Computed values

[r2SCAN on HSE06 geometries] wurtzite gallium(III) nitride, pair made of Be replacing Ga and the Ga vacancy, charge -1, spin 3/2, about C1 symmetry, nucleus: Ga with 4 N at 1.93 to 1.96 Å, 4.75 Å from the atom with the most spin (remark: the isotropic part lacks core polarization; in a test radical the isotropic part was over 25% off the all-electron value): isotropic hyperfine parameter a(⁶⁹Ga) = -32.5 MHz, dipolar hyperfine coupling T(⁶⁹Ga) (A∥ = A_iso + 2T) = 0.40 MHz
[DFT-r2SCAN] amorphous Ga2O3, O atom (bonded to 2 Ga; 2.64 Å from the defect) at an O vacancy with one H 2.6 Å away (charge -1; as H on metal; the missing O was bonded to 4 Ga; the metals nearest to the vacant site are Ga at 1.5 Å, Ga at 1.8 Å, Ga at 2.3 Å, Ga at 2.3 Å and Ga at 3.3 Å) (remark: such values missed their lab check; a learned potential made the glass; metals trap two of the electrons): NQCC C_Q for ¹⁷O = -6.27 MHz, quadrupolar asymmetry parameter η_Q = 0.29